DFT results

Within rVV10, ordered Zr$_{0.5}$Ti$_{0.5}$I$_{2}$ (Cm) is found to have a Voigt–Reuss–Hill shear modulus of 14.69 GPa, an E$_{Hill}$ of 37.47 GPa and a Poisson's ratio ν$_{H}$ in the Hill approximation of 0.275. MgCuP (F-43m) was studied in PET-OMat-S (machine-learned potential), where its volume per atom equals 16 Å^3/atom. Within r2SCAN, the (010) surface of V2Ti2O7 (C2/m) (8.6 Å film) is found to have a mean distance to the closest neighbouring atom of 1.838 Å, a slab thickness d between the centres of the outermost atoms of 7.689 Å and a minimum interatomic distance of 1.786 Å. Within OFR2, a $\mathrm{Rh_{Co}}$ center in CoPdP (P4/nmm) (1 of 8 replaced) is found to have a D(E) averaged from about 0.4 eV below to about 0.4 eV above E$_{F}$ of 0.297 states/eV per atom. The (010) surface of K3LaF6 (C2/m) (6.7 Å film) was studied in HSE06, where its mean distance to the closest neighbouring atom equals 2.390 Å, its slab thickness d between the centres of the outermost atoms equals 5.535 Å and its minimum interatomic distance equals 2.235 Å. Within PBEsol, BaSr$_{2}$La$_{4}$O$_{9}$ (R3) is found to have a CBM effective mass of 0.54 m0. Within r2SCAN, AgSn4Se5 (I4/m) is found to have a D(E) averaged from about 0.2 eV below to about 0.2 eV above E$_{F}$ of 0.299 states/eV per atom. A neutral $\mathrm{V_{Au}}$ center (next to 5 Au and 7 Cu) in Au$_{5}$Cu$_{7}$ (C2/m) (36-atom supercell, Cu-rich conditions) was studied in PBEsol, where its E$_{form}$ equals 1.1 eV. Mg3GaSn4 (Pmmm) was studied in LDA, where its D(E) averaged from about 0.4 eV below to about 0.4 eV above E$_{F}$ equals 0.430 states/eV per atom. Within LDA, La2NTe (Cccm) is found to have a D(E) averaged from about 0.4 eV below to about 0.4 eV above E$_{F}$ of 0.520 states/eV per atom. A $\mathrm{Pd_{Pt}}$ center in Nb$_{2}$Mn$_{3}$Pt (P6$_{3}$/mmc) (1 of 6 replaced) was studied in r2SCAN, where its unit-cell parameter a equals 4.782 Å, its c-axis lattice parameter equals 8.304 Å, its doped-site bond distance d$_{avg}$, averaged over the 12 nearest neighbours equals 2.686 Å and its lattice volume change on a per-atom basis equals -0.073 %. Within PBEsol, a neutral $\mathrm{Sn_{Ag}}$ center in AgSn$_{4}$Sb$_{5}$ (I4/mmm) (50 atoms/cell) is found to have a D(E) averaged from about 0.4 eV below to about 0.4 eV above E$_{F}$ of 0.489 states/eV per atom. Cu$_{4}$ZnHgGe$_{2}$S$_{2}$Se$_{6}$ (Cm) was studied in LDA, where its calculated E$_{g}$ equals 0.0 eV. Cd5S3Se2 (C2) was studied in DD-r2SCANH, where its calculated largest energy gap near the Fermi level equals 2.238 eV and its calculated ε(lowest unoccupied) − ε(highest occupied) equals 2.238 eV. Ba$_{2}$CaPt$_{7}$B$_{2}$ (C2/m) was studied in rev-vdW-DF2, where its D(E) averaged from about 0.4 eV below to about 0.4 eV above E$_{F}$ equals 0.242 states/eV per atom. Within PBEsol, a neutral Nb-on-Fe antisite in NbFeCo4 (F-43m) (24-atom cell) is found to have a D(E) averaged from about 0.4 eV below to about 0.4 eV above E$_{F}$ of 1.364 states/eV per atom, a spin polarization around the Fermi energy of -39.86 %, a total magnetic moment per cell of 18.37 μ_B and a maximum local spin moment of 2.512 μ_B. In the lab, undoped MgTiO3 (geikielite, R-3) shows a band gap of 3.7 eV. A $\mathrm{Ca_{Mg}}$ center in ilmenite-type magnesium titanium trioxide (1 of 14 replaced) was studied in PBEsol, where its calculated largest energy gap near the Fermi level equals 3.597 eV and its calculated ε(lowest unoccupied) − ε(highest occupied) equals 3.597 eV. Within PET-OMAD-S+D3(BJ) (machine-learned potential), a neutral $\mathrm{Zn_{Cd}}$ center in CdZn$_{2}$S$_{2}$Te (P3m1) (24 atoms per supercell, pure elements as reference) is found to have an E$_{form}$ of -0.3 eV. Rb substituting for Sr (5-fold site) in Sr3Sn2O7 (Cmcm) (1 in 6) was studied in r2SCAN, where its total magnetic moment per cell equals 1 μ_B and its maximum local spin moment equals 0.145 μ_B. Li2AlGaTe2Se2 (P1) was studied in PBEsol, where its E$_{form}$ equals -0.8 eV atom⁻¹. Within r2SCAN, a neutral $\mathrm{V_{Pt}}$ center in Fe$_{2}$Co$_{2}$PtNi$_{3}$ (Pmm2) (32 atoms/cell) is found to have an average outward relaxation of the first-neighbor shell around the defect of -0.060 Å and a greatest distance moved by any host atom of 0.121 Å. Within PBEsol, the (1 0 0) surface of CrB-type ScGa (slab thickness = 7.9 Å) is found to have a D(E) averaged from about 0.2 eV below to about 0.2 eV above E$_{F}$ of 1.109 states/eV per atom. SrPd$_{2}$GeP (I4mm) was studied in PBEsol, where its D(E) averaged from about 0.4 eV below to about 0.4 eV above E$_{F}$ equals 0.484 states/eV per atom. A neutral $\mathrm{V_{Rh}}$ center in BaCaRh$_{2}$Ge$_{2}$ (P4mm) (24 atoms/cell) was studied in r2SCAN, where its D(E) averaged from about 0.4 eV below to about 0.4 eV above E$_{F}$ equals 0.551 states/eV per atom.